{"compound": "Mg2Ni3Pt", "space_group": "R-3m", "system": "(11-26) surface", "method": "DFT-r2SCAN", "surface formation energy [J m⁻²]": 1.8}
{"compound": "Hg2CdZnSeS3", "space_group": "Cm", "method": "DFT-r2SCAN", "density [g/cc]": 6.29, "decomposition energy (negative if stable) [meV per atom]": 38, "energy of cohesion [eV atom⁻¹]": 2.39}